DFT results

## CoPtCu2 [P4mm, No. 99], point defect Ir_{Pt}, 1 of 8 replaced
PET-OMat-S (machine-learned potential) results
substitution energy: 0.47 eV

## KAgCdSe2 [P-1, No. 2], point defect Cu_{Ag} (site 2 of 2), 1 of 6 replaced
r2SCAN results
remark: doubtful: it includes the strain energy of another functional's geometry
substitution energy: -0.07 eV

## MnRuFeGa [R3m, No. 160], point defect Zn_{Ga}, 1 of 8 replaced
PET-OMat-S (machine-learned potential) results
substitution energy: 0.94 eV

## NaBa3RuO6 [R-3c, No. 167], point defect Co_{Ru}, 1 of 4 replaced
r2SCAN results
remark: not the ground state
substitution energy: 1.99 eV

## anti-NiAs-type niobium(III) nitride, point defect Rh_{Nb}, 1 of 18 replaced
MACE-MPA-0 (machine-learned potential) results
substitution energy: 3.94 eV

## Ba2SrCaTe4 [P2/m], Bi substituting for Te (next to 3 Ba, 2 Ca and 1 Sr), 1 in 16
SevenNet-l3i5 (machine-learned potential) results
substitution energy: 2.27 eV

## In3AlP3Sb [Pm, No. 6], point defect Bi_{Sb}, 1 of 4 replaced
r2SCAN+D4 results
substitution energy: 0.62 eV

## ZrCuAl2 [P4/mmm, No. 123], point defect Zn_{Al}, 1 of 16 replaced
HSE06 results
remark: doubtful: it includes the strain energy of another functional's geometry
substitution energy: 0.62 eV

## γ-TiAl [P4/mmm], Sn substituting for Ti, 1 in 16
PET-MAD-S 1.6 (machine-learned potential) results
substitution energy: 1.00 eV

## MgLaPd2Ga [I-4m2, No. 119], point defect Si_{Ga}, 1 of 5 replaced
PBEsol results
substitution energy: -0.02 eV

## fergusonite lutetium orthotantalate [C2/c, No. 15], point defect Ru_{Lu}, 1 of 4 replaced
r2SCAN+rVV10 results
substitution energy: 9.75 eV

## In5GaAs2Sb4 [Cm], Ti substituting for In (site 2 of 5), 1 in 15
r2SCAN results
substitution energy: 0.38 eV

## ZrNi2Si2 [I4/mmm, No. 139], point defect As_{Ni}, 1 of 10 replaced
HSE06 results
substitution energy: 2.56 eV

## BaSnTi2O6 [P4mm, No. 99], point defect N_{O} (site 4 of 4), 1 of 24 replaced
SevenNet-0 (machine-learned potential) results
substitution energy: 3.74 eV

## NaY2AgSe4 [P2/m, No. 10], point defect Cd_{Ag}, 1 of 4 replaced
HSE06 results
remark: doubtful: it includes the strain energy of another functional's geometry
substitution energy: 0.61 eV

## Hf5Si3 [P63/mcm, No. 193], point defect In_{Si}, 1 of 12 replaced
HSE06 results
substitution energy: 1.94 eV

## Sb2Se2Te [R-3m, No. 166], point defect Mg_{Sb}, 1 of 14 replaced
HSE06+D3(BJ) results
remark: doubtful
substitution energy: -1.90 eV

## CaCrF5 [C2/c, No. 15], point defect Br_{F} (site 2 of 3), 1 of 20 replaced
r2SCAN+rVV10 results
remark: doubtful: it includes the strain energy of another functional's geometry
substitution energy: 3.30 eV

## ordered Sn0.5Ge0.4375Si0.0625 [P1, No. 1], point defect Al_{Sn} (site 3 of 8), 1 of 16 replaced
PBEsol results
substitution energy: -0.02 eV

## BaCaZnSe3 [Cmcm, No. 63], point defect Na_{Ca}, 1 of 6 replaced
r2SCAN results
substitution energy: 3.37 eV

## YbOs2 [P63/mmc, No. 194], point defect Ta_{Yb}, 1 of 12 replaced
r2SCAN results
remark: doubtful
substitution energy: 0.69 eV

## AgCu2 [Fd-3m, No. 227], point defect In_{Ag}, 1 of 8 replaced
PBEsol results
remark: doubtful
substitution energy: -0.28 eV

## InGaAlSb3 [P2, No. 3], point defect Ti_{In}, 1 of 4 replaced
r2SCAN results
substitution energy: 0.74 eV

## Y3Zn4Al7 [C2/m, No. 12], point defect Ga_{Zn} (9-fold site), 1 of 12 replaced
LDA results
remark: doubtful: it includes the strain energy of another functional's geometry
substitution energy: -0.17 eV